DFT results

AlN (P6_3mc, no. 186), wurtzite structure, under a constant hydrostatic pressure of 4 GPa, in tension along [2-1-10], other stresses relaxed, stress and strain counted from the hydrostatic state by r2SCAN → true tensile stress σ at ε = 1% 3.47 GPa, true tensile stress σ at ε = 2.5% 8.35 GPa, true tensile stress σ at ε = 5% 15.7 GPa, true tensile stress σ at ε = 7.5% 22.0 GPa, true tensile stress σ at ε = 10% 27.5 GPa, true tensile stress σ at ε = 12.5% 31.9 GPa
Si (Fd-3m, no. 227), ordered alloy with beryllium at a site fraction x = 1/16 on the silicon sublattice, neutral Si15Be cell of symmetry F-43m, in tension along [111], other stresses relaxed by PBEsol → true tensile stress σ at ε = 1% 1.27 GPa, true tensile stress σ at ε = 2.5% 2.92 GPa, true tensile stress σ at ε = 5% 5.55 GPa, true tensile stress σ at ε = 7.5% 8.77 GPa, true tensile stress σ at ε = 10% 12.2 GPa, true tensile stress σ at ε = 12.5% 15.2 GPa